[rev-vdW-DF2//r2SCAN+rVV10] β-ZrF4(100) slab, ligand transfer F* + Al(CH3)3 → CH3* + AlF(CH3)2, which hands CH3 to a top Zr atom (originally bonded to 6 F), 1.54 nm² surface cell (remark: r2SCAN+rVV10 missed its lab check on barriers; a higher saddle may lie on the way; a lower path may exist; a more strongly bound state lies off this path): overall barrier (largest rise from any state to a later one, desorption included) = 1.61 eV
[rev-vdW-DF2] the reaction Ni(CH2CHCH2)(Cp)* → Ni(cyclo[CCHCHCHCH])(CH2CHCH2)* + H* on Ni/Si-terminated NiSi(111) precovered with 5.2 Cl per nm², 1.16 nm² cell (remark: the layer rearranges into a higher form than its reference, and a lower one may exist; the search may have missed a lower arrangement of the layer): C-H distance in the transition state (breaking bond) = 1.43 Å, magnitude of the transition state's imaginary frequency (rigid slab) = 885 cm-1, net Bader charge on the adsorbate in the transition state = -0.39 e, zero-point correction to the forward barrier = -0.16 eV
[DFT (r2SCAN)] a-InGaO (In:Ga = 3:1), In atom (neighbours O at 2.07, 2.09, 2.27 and 2.31 Å; H at 1.80 Å; nearest metal In at 3.09 Å; 1.8 Å from the defect) at interstitial H (charge -1; as H on metal; nearest metals In at 1.8 Å, In at 2.0 Å, Ga at 2.9 Å, In at 3.1 Å and In at 3.3 Å) (remark: such values missed their lab check, which had only other elements; a learned potential made the glass; usually not the lowest form at this charge): quadrupole coupling C_Q of ¹¹⁵In = -275 MHz, field-gradient asymmetry η = 0.71
[r2SCAN on HSE06 geometries] alpha-Al2O3 in R-3c, Mg on Al's site next to Mg on Al's site, charge +1, spin 3/2, about C1 symmetry, nucleus: Mg with 6 O at 1.94 to 2.18 Å, part of the defect, 1.99 Å from the atom with the most spin (remark: the ground state is unsure; the isotropic part lacks core polarization): isotropic ²⁵Mg hyperfine coupling a = 1.95 MHz, axial ²⁵Mg hyperfine coupling b (A∥ = a + 2b) = -0.23 MHz
[DFT (r2SCAN)] a-InZnO (In:Zn = 5:1), O atom (of a hydroxyl; neighbours In at 2.18 Å (which has 6 O), In at 2.29 Å (6 O), In at 2.56 Å (6 O); H at 0.975 Å; 0.97 Å from the defect) at interstitial H (charge +1; as a hydroxyl; nearest metals Zn at 2.5 Å, In at 2.6 Å, In at 2.7 Å, In at 2.9 Å and In at 3.1 Å) (remark: such values missed their lab check; a learned potential made the glass): quadrupole coupling C_Q of ¹⁷O = -5.77 MHz, field-gradient asymmetry η = 0.35
[hybrid DFT (HSE06)] •N≡Ga2Al dangling bond with an added F, near the interface of Si3N4 on polar-face Al0.25Ga0.75N, N-face Al0.25Ga0.75N(000-1)/Si3N4, interface no. 2, 1.1 Å on the Al0.25Ga0.75N side (remark: one site in one model): net spin moment (charge state +1) = 1 μB, length of the F atom's shortest bond, to N (charge state +1) = 1.436 Å, intrinsic atomic orbital (IAO) charge of the F atom (charge state +1) = -0.22 e, largest Hirshfeld spin of one atom, on N (charge state +1) = 0.53 μB
[HSE06 on r2SCAN geometries] amorphous oxide with a metal composition of In:Ga:Zn = 3:1:1, O atom (bonded to 4 In; 2.95 Å from the defect) at an O vacancy with one H 3.4 Å away (charge -1; as H on metal; the missing O was bonded to 2 In, 1 Ga and 1 Zn; the metals nearest to the vacant site are In at 1.9 Å, In at 1.9 Å, In at 2.5 Å, Zn at 2.5 Å and Ga at 3.3 Å) (remark: such values missed their lab check; a learned potential made the glass; metals trap two of the electrons, and in HSE06 such forms are almost never as stable as charge +1): quadrupole coupling C_Q of ¹⁷O = 1.58 MHz
[optB88-vdW//rev-vdW-DF2] SiH3Cl* → SiH2Cl* + H* on the Si-terminated NiSi2(111) surface with 7.8 CO/nm² preadsorbed, surface cell area 1.15 nm² (remark: the same calculation in rev-vdW-DF2 missed its lab check on clean surfaces' barriers; the surface itself rearranges; the layer rearranges into a lower form than its reference; an adsorbed state may be short-lived; the layer has a lower arrangement that the search missed; counts from the reactant's rearranged layer; the layer is metastable): activation barrier from the adsorbed reactant = 1.10 eV
[rev-vdW-DF2] clean Pt(111), ordered monolayer of the sulfonic acid C12H26O3S (R-SO3H → RSO3* + ½ H2, R = dodecyl), molecules packed at 5 per nm², 1 to a cell (remark: not checked against measurements; includes a rearrangement of the surface): reaction energy per molecule (from the uncoated surface and the gas, negative if favourable) = -1.30 eV, reaction energy per area (from the uncoated surface and the gas, negative if favourable) = -6.5 eV/nm²
[hybrid DFT (HSE06)] Al on Sn's site in free-standing monolayer SnSe (puckered) (remark: such values missed their lab check): transition level above valence band (+1/0) = 1.06 eV, transition level below conduction band (+1/0) = 0.54 eV, transition level relative to the vacuum level (+1/0) = -3.71 eV
[ωB97X-D3(BJ)] transition state of the gas-phase abstraction Rh(EtCp)(cod) + OH → Rh(cyclo[CH2CH2CHCHCH2CHCHCH])(EtCp) + H2O, doublet path; cod: 1,5-cyclooctadiene: magnitude of the imaginary frequency = 1517 cm-1, Rh-O distance (additional bond between the two reactants) = 2.40 Å, Rh-O Mayer bond order (additional bond between the two reactants) = 0.39, total Hirshfeld charge on the first reactant's atoms = 0.26 e, net spin population on the first reactant's atoms = 0.86
[ωB97M-V/SMD//B3LYP-D4 with no outer waters] [Hf(C2H4NO2)(C2H5NO2)(OH)(H2O)3]2+ (solvent: water), pentagonal bipyramidal, singlet, ligand bound by 1 amine N and 2 carboxyl O, protonated at amine N; ligand, in any protonation state: glycinate: intrinsic atomic orbital charge on Hf = 1.73 e, intrinsic atomic orbital charge on the C2H4NO2 ligand = -0.38 e, intrinsic atomic orbital charge on the C2H5NO2 ligand = 0.40 e, mean intrinsic atomic orbital charge per water ligand = 0.19 e, intrinsic atomic orbital charge on the hydroxide ligand = -0.34 e, intrinsic atomic orbital charge on the most positive H = 0.450 e
[rev-vdW-DF2 on r2SCAN+rVV10 geometries] single bromine atom on a pristine suspended single-layer 1H-WSe2 membrane, at the point of landing: net spin moment = 1 μB
[transition-state theory on HSE06-D3(BJ)//r2SCAN+rVV10] GaP(001)-(2×4) with mixed dimers and no other adsorbates, reaction AsH3(g) + Cl* → AsH2* + HCl(g) (exchange with a surface group; the molecule's H atom bonds to the surface group's Cl atom, and the rest of the molecule stays on the surface) at a surface Ga atom, next to one H-capped P atom, supercell area 2.36 nm² (remark: not checked against measurements; the barrier may be largely the molecule's release from another site; the products lie above the transition state): log10 of the rate of crossing the barrier in s⁻¹ (from the gas at 1 Torr, per free site, 400 °C) = -0.1, log10 of the rate of crossing the barrier in s⁻¹ (from the gas at 1 Torr, per free site, 550 °C) = 0.4, log10 of the rate of crossing the barrier in s⁻¹ (from the gas at 1 Torr, per free site, 700 °C) = 0.7, log10 of the rate constant of crossing the barrier in s⁻¹ (from the adsorbed state, 400 °C) = 2.9, log10 of the rate constant of crossing the barrier in s⁻¹ (from the adsorbed state, 550 °C) = 4.6, log10 of the rate constant of crossing the barrier in s⁻¹ (from the adsorbed state, 700 °C) = 5.7
[DFT (r2SCAN)] a-InZnO (In:Zn = 1:1), Zn atom (bonded to 4 O; 3.83 Å from the defect) at interstitial H (charge -1; as a hydroxyl; nearest metals Zn at 2.6 Å, Zn at 2.6 Å, In at 2.7 Å, In at 2.7 Å and Zn at 3.0 Å) (remark: not checked against measurements; a learned potential made the glass; it may ionize in a larger cell; metals trap two of the electrons, and in HSE06 such forms are almost never as stable as charge +1; includes a lasting rearrangement of the glass; without the cell's charged background, about 0.2 eV higher per unit of positive charge; with the core hole its sign may differ): initial-state Zn 1s binding-energy shift (relative to its element's mean in the defect-free film) = -0.05 eV, initial-state Zn 1s binding-energy shift (relative to the same atom without the defect) = 0.01 eV
[r2SCAN on r2SCAN+rVV10 geometries] OH-terminated amorphous SiO2 (4.1 OH nm⁻²), surface O atom (bonded to H and Si, and to Mo of the adsorbate; donating an H bond to O; 0.1 Å below the adsorbate-free surface's top heavy atom) beside intact adsorbed MoCl5, coverage 0.69 × 10¹⁴ cm⁻² (remark: one small patch, and a learned potential made the glass; the surface is metastable, as it has a lower form): Bader charge of O (ground state) = -1.49 e, Bader charge of O (with the core hole, counting its charge) = -0.90 e
[LAK ΔSCF on r2SCAN geometries] melt-quenched amorphous InGaZnO4 (quench rate 3 K/ps), metal with a share of the trapped electrons at an O vacancy holding one H (charge -1; with two electrons trapped on metals) (remark: not checked against measurements; a learned potential made the glass; without the cell's charged background, about 0.2 eV higher per unit of positive charge; most sites may ionize in a larger cell; most sites are probably less stable than at charge +1): core-level Zn 2p binding-energy shift (relative to its element's mean in the defect-free film, mean over 9 sites where that is Zn) = -0.14 eV, core-level Zn 2p binding-energy shift (relative to its element's mean in the defect-free film, lowest of 9 sites where that is Zn) = -0.48 eV, core-level Zn 2p binding-energy shift (relative to its element's mean in the defect-free film, highest of 9 sites where that is Zn) = 0.06 eV
[PBE0-D3(BJ)/SMD//B3LYP-D4] the aqueous cleavage of the Hf-O bond of Hf(OH)3-OHf(OH)3 (a cluster model of HfO2) by water, 1 further explicit water, in pure water, hydrolysis (remark: this method missed its lab check; the change with temperature is unreliable; the metal has fewer neighbors than in many solids, so may react far more easily than its film; the metal may hold too few waters; ωB97M-V's barriers on metals are below measured ones; forms with a further bridge, which can be much lower, were left out): log10 of the Eyring rate per bond in s⁻¹ (80 °C, in pure water) = 7.3, log10 of the Eyring rate per bond in s⁻¹ (160 °C, in pure water) = 8.4
[RPBE on rescaled r2SCAN geometries] Al2Sc in Fd-3m, freestanding [110]-oriented nanowire, 1.19 nm in diameter,, 33 atoms/cell, cell formula Al22Sc11 (remark: this method missed its lab check on elements' work functions): work function = 3.78 eV
[DFT (r2SCAN)] monoclinic ZrO2 in P21/c, Au on Zr's site, net spin 0 μB at charge -1 and 1 μB at charge -2 (remark: such barriers missed their lab check, and real ones can be far lower): Marcus capture barrier (electron capture at charge -1) = 0.03 eV
[PBEsol on HSE06 geometries] HfO2 in Pca21, Sr on Hf's site next to Ta on Hf's site, charge 0, spin 1/2, about C1 symmetry, nucleus: Hf with 7 O at 2.01 to 2.31 Å, 2.08 Å from the atom with the most spin (remark: this charge is never the stable one; the electron may be partly the host's own): net spin on the atom (in its Voronoi cell) = -0.007 electrons
[r2SCAN-D4/SMD//B3LYP-D4 with no outer waters] aqueous conversion of [Y(C4H3O6)(H2O)6] (capped square antiprismatic, singlet, ligand bound by 1 alcohol O and 2 carboxyl O, protonated at alcohol O) to [Y(C4H3O6)(H2O)5] (dodecahedral, singlet, ligand bound by 1 alcohol O and 2 carboxyl O, protonated at alcohol O), balanced by liquid water; ligand, in any protonation state: L-tartrate (remark: not checked against measurements): standard Gibbs energy change at 25 °C = -7.5 kJ/mol
[PBEsol on r2SCAN geometries] Ta in P42/mnm, Zn_i (remark: not checked against measurements): solution energy (against bulk Zn) = 2.81 eV
[DFT (r2SCAN)] c-Si, (Se_Si–Cl_i) defect complex, charge 0, Cs symmetry, atom: the defect's Cl, with 1 Si as neighbours (remark: a nearby empty level may soften the modes too much): single-atom (Einstein) wavenumber (stiffest axis, with all other atoms held) = 434 cm-1, single-atom (Einstein) wavenumber (middle axis, with all other atoms held) = 107 cm-1, single-atom (Einstein) wavenumber (softest axis, with all other atoms held) = 69 cm-1